Al3NPAs (P3m1, No. 156) was studied in PBEsol, where its elastic stiffness constant C44 equals 38.13 GPa, its polycrystalline Poisson's ratio ν (Hill average) equals 0.318, its Vickers hardness (empirical model) equals 5.890 GPa, its speed of sound (longitudinal, polycrystalline) equals 6.784 km/s, its transverse acoustic velocity v_T in polycrystalline form equals 3.508 km/s and its Debye temperature from elastic constants equals 450.0 K.

HfTaNbC3 (P3m1) was studied in MACE-MPA-0 (machine-learned potential), where its elastic stiffness constant C44 equals 229.0 GPa, its polycrystalline Poisson's ratio ν (Hill average) equals 0.240, its speed of sound (longitudinal, polycrystalline) equals 7.242 km/s, its transverse acoustic velocity v_T in polycrystalline form equals 4.238 km/s and its Debye temperature from elastic constants equals 617.4 K.

Mg4ZnO5 (I4/m, No. 87) was studied in MACE-MPA-0 (machine-learned potential), where its elastic stiffness constant C44 equals 123.6 GPa, its polycrystalline Poisson's ratio ν (Hill average) equals 0.229, its speed of sound (longitudinal, polycrystalline) equals 8.366 km/s, its transverse acoustic velocity v_T in polycrystalline form equals 4.963 km/s and its Debye temperature from elastic constants equals 766.3 K.

Ga2PSb (P-4m2, No. 115) was studied in PET-OMat-S (machine-learned potential), where its elastic stiffness constant C44 equals 43.45 GPa, its polycrystalline Poisson's ratio ν (Hill average) equals 0.233, its Vickers hardness (empirical model) equals 5.477 GPa, its speed of sound (longitudinal, polycrystalline) equals 4.658 km/s, its transverse acoustic velocity v_T in polycrystalline form equals 2.748 km/s and its Debye temperature from elastic constants equals 309.0 K.

Within PET-OMat-S (machine-learned potential), CrWMoC2 (R3m, No. 160) is found to have an elastic stiffness constant C44 of 53.61 GPa, a polycrystalline Poisson's ratio ν (Hill average) of 0.370, a speed of sound (longitudinal, polycrystalline) of 5.939 km/s, a transverse acoustic velocity v_T in polycrystalline form of 2.698 km/s and a Debye temperature from elastic constants of 407.3 K.

Within PET-OMAD-S (machine-learned potential), CdZnTe2 (P3m1, No. 156) is found to have an elastic stiffness constant C44 of 15.23 GPa, a polycrystalline Poisson's ratio ν (Hill average) of 0.323, a speed of sound (longitudinal, polycrystalline) of 3.377 km/s, a transverse acoustic velocity v_T in polycrystalline form of 1.728 km/s and a Debye temperature from elastic constants of 183.3 K.

Within PET-OMat-S (machine-learned potential), KCrSSe (R3m, No. 160) is found to have an elastic stiffness constant C44 of 28.14 GPa, a polycrystalline Poisson's ratio ν (Hill average) of 0.241, a speed of sound (longitudinal, polycrystalline) of 4.864 km/s, a transverse acoustic velocity v_T in polycrystalline form of 2.842 km/s and a Debye temperature from elastic constants of 333.6 K.

TiMoN2 (P3m1) was studied in PET-MAD-S 1.6 (machine-learned potential), where its elastic stiffness constant C44 equals 2.84 GPa and its polycrystalline Poisson's ratio ν (Hill average) equals 0.432.

Li2Co3TaO8 (R-3m) was studied in PBEsol, where its elastic stiffness constant C44 equals 53.06 GPa and its hole eff. mass (directional harmonic avg.) equals 2.661 m₀.

Within PET-OMAD-S (machine-learned potential), In2Te5 (I4/m) is found to have an elastic stiffness constant C44 of 14.78 GPa, a polycrystalline Poisson's ratio ν (Hill average) of 0.214, a speed of sound (longitudinal, polycrystalline) of 2.656 km/s, a transverse acoustic velocity v_T in polycrystalline form of 1.602 km/s and a Debye temperature from elastic constants of 164.2 K.

Within MACE-MPA-0 (machine-learned potential), InGaAlP3 (P3m1, No. 156) is found to have an elastic stiffness constant C44 of 32.21 GPa, a polycrystalline Poisson's ratio ν (Hill average) of 0.296, a Vickers hardness (empirical model) of 5.755 GPa, a speed of sound (longitudinal, polycrystalline) of 5.952 km/s, a transverse acoustic velocity v_T in polycrystalline form of 3.204 km/s and a Debye temperature from elastic constants of 376.1 K.

Within MACE-MPA-0 (machine-learned potential), ZrSiC2 (P63mc, No. 186) is found to have an elastic stiffness constant C44 of 23.25 GPa.

Within PET-MAD-S 1.6 (machine-learned potential), MgTi11Si8 (P4/m, No. 83) is found to have an elastic stiffness constant C44 of 114.7 GPa.

Within PET-OMat-S (machine-learned potential), Ti4TaC5 (R-3m) is found to have an elastic stiffness constant C44 of 184.6 GPa, a polycrystalline Poisson's ratio ν (Hill average) of 0.222, a speed of sound (longitudinal, polycrystalline) of 8.455 km/s, a transverse acoustic velocity v_T in polycrystalline form of 5.053 km/s and a Debye temperature from elastic constants of 762.0 K.

FeCo2PdNi4 (P-4m2, No. 115) was studied in MACE-MPA-0 (machine-learned potential), where its elastic stiffness constant C44 equals 126.4 GPa, its polycrystalline Poisson's ratio ν (Hill average) equals 0.289, its speed of sound (longitudinal, polycrystalline) equals 5.938 km/s, its transverse acoustic velocity v_T in polycrystalline form equals 3.234 km/s and its Debye temperature from elastic constants equals 472.9 K.

Within PET-MAD-S 1.6 (machine-learned potential), HfAl (P4/mmm, No. 123) (in the unit cell of TiAl) is found to have an elastic stiffness constant C44 of 151.0 GPa, a polycrystalline Poisson's ratio ν (Hill average) of 0.265, a speed of sound (longitudinal, polycrystalline) of 5.317 km/s, a transverse acoustic velocity v_T in polycrystalline form of 3.007 km/s and a Debye temperature from elastic constants of 394.3 K.

Within PET-OMAD-S (machine-learned potential), RbAu3NI (P3m1, No. 156) is found to have an elastic stiffness constant C44 of 9.73 GPa.

Within LDA, Ba2AgAuBi2 (P-6m2, No. 187) is found to have an elastic stiffness constant C44 of 25.18 GPa, a polycrystalline Poisson's ratio ν (Hill average) of 0.266, a speed of sound (longitudinal, polycrystalline) of 3.025 km/s, a transverse acoustic velocity v_T in polycrystalline form of 1.707 km/s and a Debye temperature from elastic constants of 180.6 K.

TaNb2Ru9 (P4/mmm, No. 123) was studied in PET-MAD-S 1.6 (machine-learned potential), where its elastic stiffness constant C44 equals 148.2 GPa.

TaSi4C5 (P3m1, No. 156) was studied in MACE-MPA-0 (machine-learned potential), where its elastic stiffness constant C44 equals 85.68 GPa.

Within MACE-MPA-0 (machine-learned potential), In (I4/mmm) (remark: doubtful) is found to have an elastic stiffness constant C44 of 5.63 GPa, a polycrystalline Poisson's ratio ν (Hill average) of 0.447, a speed of sound (longitudinal, polycrystalline) of 2.186 km/s, a transverse acoustic velocity v_T in polycrystalline form of 0.676 km/s and a Debye temperature from elastic constants of 76.25 K. In the lab, In (I4/mmm) shows a C44 of 6.6 GPa (tetragonal), a Poisson's ratio of 0.45 (cast), a longitudinal speed of sound of 2.46 km/s (298 K), a transverse speed of sound of 710 m/s (A6 (tetragonal)) and a Debye temperature of 109 K (tetragonal, approximate).

SrCaO2 (P-6m2, No. 187) was studied in rigid-ion Morse (force field), where its elastic stiffness constant C44 equals 43.31 GPa.

TaNbP2 (P-6m2, No. 187) was studied in PET-OMat-S (machine-learned potential), where its elastic stiffness constant C44 equals 67.48 GPa.

Within PBEsol, PtInAl (F-43m, No. 216) is found to have an elastic stiffness constant C44 of 28.74 GPa.

Co5Pt3SiGe3 (P3m1) was studied in MACE-MPA-0 (machine-learned potential), where its elastic stiffness constant C44 equals 44.38 GPa, its polycrystalline Poisson's ratio ν (Hill average) equals 0.419, its speed of sound (longitudinal, polycrystalline) equals 4.420 km/s, its transverse acoustic velocity v_T in polycrystalline form equals 1.651 km/s and its Debye temperature from elastic constants equals 235.8 K.

Pt2AgZn (P4/mmm, No. 123) was studied in PET-OMAD-S (machine-learned potential), where its elastic stiffness constant C44 equals 74.62 GPa, its polycrystalline Poisson's ratio ν (Hill average) equals 0.369, its speed of sound (longitudinal, polycrystalline) equals 3.946 km/s, its transverse acoustic velocity v_T in polycrystalline form equals 1.796 km/s and its Debye temperature from elastic constants equals 245.5 K.

Within PET-OMAD-S (machine-learned potential), Sc2YN3 (I4/mmm, No. 139) is found to have an elastic stiffness constant C44 of 143.0 GPa, a polycrystalline Poisson's ratio ν (Hill average) of 0.185, a speed of sound (longitudinal, polycrystalline) of 8.700 km/s, a transverse acoustic velocity v_T in polycrystalline form of 5.410 km/s and a Debye temperature from elastic constants of 769.4 K.

Within PET-MAD-S 1.6 (machine-learned potential), TaWMoN3 (R3, No. 146) is found to have an elastic stiffness constant C44 of 123.6 GPa, a polycrystalline Poisson's ratio ν (Hill average) of 0.286, a speed of sound (longitudinal, polycrystalline) of 5.936 km/s, a transverse acoustic velocity v_T in polycrystalline form of 3.251 km/s and a Debye temperature from elastic constants of 495.5 K.

Within SevenNet-0 (machine-learned potential), Zn2Al2O5 (P63/mmc) is found to have an elastic stiffness constant C44 of 53.93 GPa, a polycrystalline Poisson's ratio ν (Hill average) of 0.354, a speed of sound (longitudinal, polycrystalline) of 7.199 km/s, a transverse acoustic velocity v_T in polycrystalline form of 3.421 km/s and a Debye temperature from elastic constants of 522.0 K.

PtAg (P4/mmm, No. 123) was studied in PET-OMAD-S (machine-learned potential), where its elastic stiffness constant C44 equals 61.91 GPa.

Within GFN1-xTB (tight binding), Al2PAs (R3m, No. 160) is found to have an elastic stiffness constant C44 of 29.45 GPa.

Zn4S3Te (P3m1) was studied in MACE-MPA-0 (machine-learned potential), where its elastic stiffness constant C44 equals 19.60 GPa, its polycrystalline Poisson's ratio ν (Hill average) equals 0.317, its speed of sound (longitudinal, polycrystalline) equals 4.421 km/s, its transverse acoustic velocity v_T in polycrystalline form equals 2.290 km/s and its Debye temperature from elastic constants equals 271.0 K.